## AsSeCl in P3m1, no. 156, biaxially strained by +3% in the (0001) plane
HSE06+D3 results
strain normal to the (0001) plane: -2.021 %

## WSSe in R3m, no. 160, biaxially strained by +1% in the (0001) plane
r²SCAN+D3(BJ) results
strain normal to the (0001) plane: -0.509 %

## ordered Sn0.9Si0.1 in R3m, no. 160, biaxially strained by +1% in the (0001) plane
r2SCAN results
strain normal to the (0001) plane: -0.474 %

## Sc2ZnAl3 in R-3m, +0.75% biaxial strain in the (0001) plane
r2SCAN results
strain normal to the (0001) plane: -0.308 %

## GaAl3N4 in R3m, +2% biaxial strain in the (0001) plane
r2SCAN results
strain normal to the (0001) plane: -0.712 %

## HfW2O8 in P-3m1, -0.8% biaxial strain in the (0001) plane
HSE06+D3 results
strain normal to the (0001) plane: 1.494 %

## In5AlAs2Sb4 in P3m1, no. 156, biaxially strained by +2% in the (0001) plane
r2SCAN results
strain normal to the (0001) plane: -1.114 %

## MgCdZnS3 in P3m1, -3.6% biaxial strain in the (0001) plane
r2SCAN results
strain normal to the (0001) plane: 2.711 %

## ordered ZnGa1.5Al0.5O4 in R-3m, no. 166, biaxially strained by +1.5% in the (0001) plane
r2SCAN results
strain normal to the (0001) plane: -0.943 %

## D019 Fe3Sn in P6_3/mmc, no. 194, biaxially strained by +1.2% in the (0001) plane
r2SCAN results
strain normal to the (0001) plane: -0.749 %

## yttrium scandium indium nitride (YScInN3) in P3m1, no. 156, biaxially strained by -3% in the (0001) plane
r2SCAN results
strain normal to the (0001) plane: 1.593 %

## barium lutetium oxide (Ba3Lu4O9) in R32, no. 155, biaxially strained by +2% in the (0001) plane
r2SCAN results
strain normal to the (0001) plane: -0.935 %

## ferroelectric LiNbO3 in R3c, -2% biaxial strain in the (0001) plane
r2SCAN results
strain normal to the (0001) plane: 1.202 %

## Co2PdSn4 in R-3m, +2.25% biaxial strain in the (0001) plane
r2SCAN results
strain normal to the (0001) plane: -1.879 %

## ordered Sn0.25Si0.75 in R3m, no. 160, biaxially strained by +0.8% in the (0001) plane
r2SCAN results
strain normal to the (0001) plane: -0.321 %

## ordered Sc0.25Ga0.25Al0.5N in R3m, no. 160, biaxially strained by +2.25% in the (0001) plane
r2SCAN results
strain normal to the (0001) plane: -1.004 %

## zirconium selenide (ZrSe2) in R-3m, no. 166, biaxially strained by -1.5% in the (0001) plane
HSE06+D3 results
strain normal to the (0001) plane: 0.649 %

## Al2B6N5P3 in P3m1, -1.5% biaxial strain in the (0001) plane
r2SCAN results
strain normal to the (0001) plane: 0.312 %

## CsTiO6Cl in P312, -2.4% biaxial strain in the (0001) plane
r2SCAN results
strain normal to the (0001) plane: 1.170 %

## ordered HfS0.6SeTe0.4 in P3m1, no. 156, biaxially strained by +4.5% in the (0001) plane
r²SCAN+D3(BJ) results
strain normal to the (0001) plane: -2.276 %

## ScInN2 in R-3m, +0.8% biaxial strain in the (0001) plane
r2SCAN results
strain normal to the (0001) plane: -0.415 %

## potassium sodium lanthanum iodide (KNa2LaI6) in R3, no. 146, biaxially strained by +1.5% in the (0001) plane
r2SCAN results
strain normal to the (0001) plane: -1.547 %

## HfTe2 in P63mc, +1% biaxial strain in the (0001) plane
r²SCAN+rVV10 results
strain normal to the (0001) plane: -0.574 %

## barium lanthanum niobium oxide (Ba2LaNbO6) in R-3, no. 148, biaxially strained by -0.8% in the (0001) plane
r2SCAN results
strain normal to the (0001) plane: 0.903 %

## ordered Si0.5Ge0.5 in R-3m, no. 166, biaxially strained by -1.5% in the (0001) plane
r2SCAN results
strain normal to the (0001) plane: 0.569 %

## indium gallium nitride (In2GaN3) in P-3m1, no. 164, biaxially strained by -2% in the (0001) plane
PBEsol results
strain normal to the (0001) plane: 1.018 %

## Al3AsSb2 in P3m1, no. 156, biaxially strained by -0.8% in the (0001) plane
r2SCAN results
strain normal to the (0001) plane: 0.406 %

## aluminum silicide (Al6Si5) in R-3c, no. 167, biaxially strained by -1.6% in the (0001) plane
HSE06 results
strain normal to the (0001) plane: 0.844 %

## gallium aluminum nitride (GaAl2N3) in P3m1, no. 156, biaxially strained by +1% in the (0001) plane
r2SCAN results
strain normal to the (0001) plane: -0.372 %

## HfSeTe in P3m1, +1% biaxial strain in the (0001) plane
r²SCAN+D3(BJ) results
strain normal to the (0001) plane: -0.462 %

## In5NP2As2 in R3m, -2.4% biaxial strain in the (0001) plane
r2SCAN results
strain normal to the (0001) plane: 1.442 %

## Sc-Pt-Zn compound ScPt2Zn3 in P6/mmm, no. 191, biaxially strained by +1% in the (0001) plane
r2SCAN results
strain normal to the (0001) plane: -0.724 %